Calculated properties

When PtCdAg2 (space group P4mm, No. 99) is calculated with r2SCAN+SOC, the density of states within about 0.2 eV of the Fermi level is 0.278 states/eV per atom and the mean Fermi velocity is 10.19 10⁵ m/s. When Ni3AuIn4 (space group Im-3m, No. 229) is calculated with PBEsol, the density of states within about 0.2 eV of the Fermi level is 0.384 states/eV per atom, the shear modulus (Hill average) is 34.13 GPa, the Young's modulus (Hill average) is 94.13 GPa, the elastic constant C11 is 147.2 GPa, the elastic constant C12 is 120.7 GPa and the elastic constant C44 is 62.98 GPa.